Simulation summary

rev-vdW-DF2 gives SiMe3(NMe2) adsorbed on bare W(110) (coverage 0.88 per nm², intact) (remark: the same calculation in r2SCAN+rVV10 missed its lab check) an adsorption energy, negative when adsorption is favourable of -1.13 eV.
ωB97M-V//r²SCAN+rVV10 predicts that H2S on Si(110) whose top Si atoms each carry one H (associative (non-dissociative) adsorption at 0.80 nm⁻²) (remark: not checked against measurements) has an adsorption energy, negative when adsorption is favourable of -0.17 eV.
CCSD(T)-corrected RPA+rSE//r²SCAN+rVV10 predicts that EtSH adsorbed on dried amorphous SiO2, with strained, exposed Si and 1.4 free OH per nm² (associative (non-dissociative) adsorption at 0.69 nm⁻²) (remark: this method missed its lab check; one small patch, and a learned potential made the glass; the surface is metastable, as it has a lower form; at best metastable, as a reacted form is lower in r2SCAN+rVV10) has an adsorption energy, negative when adsorption is favourable of -0.88 eV.
rev-vdW-DF2//r²SCAN+rVV10 gives atomic Cl adsorbed on β-Si3N4(0001) with 6.0 F and 6.0 NH per nm² (coverage 0.67 per nm²) (remark: not checked against measurements; the gap nearly closes, so it's sensitive to the cell and method) an adsorption energy, negative when adsorption is favourable of -0.63 eV and an adsorption energy relative to ½ Cl2 of 0.78 eV.
vdW-DF2 gives iPrOH adsorbed on bare TiN(100) (coverage 0.86 per nm², intact) (remark: the same calculation in r2SCAN+rVV10 missed its lab check) an adsorption energy, negative when adsorption is favourable of -0.77 eV.
r²SCAN+rVV10 predicts that (3-aminopropyl)triethoxysilane adsorbed on bare Mo(110) (associative (non-dissociative) adsorption at 0.65 nm⁻²) (remark: this method missed its lab check) has an adsorption energy, negative when adsorption is favourable of -2.80 eV.
rev-vdW-DF2//r²SCAN+rVV10 predicts that GeCl4 adsorbed on fluorinated α-Al2O3(0001), with 15.3 bridging F per nm² (coverage 0.73 per nm², intact) (remark: not checked against measurements) has an adsorption energy, negative when adsorption is favourable of -0.29 eV.
HSE06-D3//r²SCAN+rVV10 gives HBr on the hydroxylated (-111) facet of monoclinic-phase HfO2 bearing both terminal (2.3 nm⁻²) and bridging (2.3 nm⁻²) OH (associative (non-dissociative) adsorption at 0.76 nm⁻²) (remark: not checked against measurements; at best metastable, as a reacted form is lower in r2SCAN+rVV10) an adsorption energy, negative when adsorption is favourable of -0.64 eV.
rev-vdW-DF2 gives IrF6 adsorbed on the Ir(211) surface (remark: this method missed its lab check; some starts fell apart, so it may be short-lived) a surface binding energy of the adsorbate, Eb (negative if bound) of -2.92 eV and a formation energy w.r.t. Ir(s) + HF(g) + H2(g) of 3.07 eV.
rev-vdW-DF2 gives surface-bound SiI4 on silicon-terminated tetragonal MoSi2(112) (remark: this method missed its lab check; an adsorbate has partly split; some starts fell apart, so it may be short-lived) a surface binding energy of the adsorbate, Eb (negative if bound) of -2.08 eV and a formation energy referenced to gas-phase HI, SiH4 and H2 of -4.74 eV.
rev-vdW-DF2//r²SCAN+rVV10 predicts that OH adsorbed on a freestanding MoS2 monolayer with one S vacancy per 16 top-layer S sites (associative (non-dissociative) adsorption at 0.72 nm⁻²) (remark: not checked against measurements) has an adsorption energy, negative when adsorption is favourable of -3.80 eV.
r²SCAN+rVV10//rev-vdW-DF2 gives H2 adsorbed on Si-terminated CoSi2(111) precovered with 2.0 Co(Cp) per nm² (1.49 nm² cell) (remark: the same calculation in rev-vdW-DF2 missed its lab check on clean surfaces) a surface binding energy of the adsorbate, Eb (negative if bound) of -0.08 eV.
HSE06-D3//r²SCAN+rVV10 predicts that Hf(NMe2)4 adsorbed on bare monoclinic ZrO2(-111) (associative (non-dissociative) adsorption at 0.75 nm⁻²) (remark: not checked against measurements) has an adsorption energy, negative when adsorption is favourable of -3.98 eV.
optB88-vdW//rev-vdW-DF2 predicts that H2/Ru(0001) with 2.5 acac nm⁻² preadsorbed (1.59 nm² cell, acac: acetylacetonate) (remark: the same calculation in rev-vdW-DF2 missed its lab check on clean surfaces) has a surface binding energy of the adsorbate, Eb (negative if bound) of -0.46 eV.
vdW-DF2 predicts that the HF/NiAl(110) adsorption system with a bare substrate (associative (non-dissociative) adsorption at 1.08 nm⁻²) (remark: the same calculation in r2SCAN+rVV10 missed its lab check) has an adsorption energy, negative when adsorption is favourable of -0.21 eV.